Computed values

We ran hybrid DFT (HSE06) on BaMnIn₃ (space group Pm3̄m, cubic) and found that its magnetic moment is 0.49 μB/atom.

We ran hybrid DFT (HSE06) on ordered Mg₀.₅Hg₀.₅Se (space group Pna2₁, orthorhombic) and found that its calculated largest energy gap near the Fermi level is 1.728 eV and its calculated E_gap (HOMO-LUMO) is 1.728 eV.